First-principles data

1. CoTa3Se6 (P6322, hexagonal), (0001) surface: r²SCAN surface energy 0.43 J/m²
2. AlIrO3 (P63/mmc, hexagonal), (10-16) surface: r²SCAN (remark: may be polar) surface energy 2.33 J/m²
3. PbCu8Si3Se12 (P1, triclinic), (01-1) surface: r²SCAN surface energy 0.27 J/m²
4. HfNi4Zn (F-43m), (100) surface, no spin: r²SCAN surface energy 2.26 J/m²
5. HgXe35 (P-6m2, hexagonal), (30-34) surface: r2SCAN+rVV10 surface energy 0.07 J/m²
6. ordered Mg0.2Zn0.8O (Pna21, orthorhombic), (110) surface: r²SCAN surface energy 1.23 J/m²
7. Ti5Nb3SnO (C2221, orthorhombic), (100) surface: GGA-PBEsol surface energy 2.12 J/m²
8. Zr3WRe5 (R-3, rhombohedral), (20-25) surface: r²SCAN surface energy 3.09 J/m²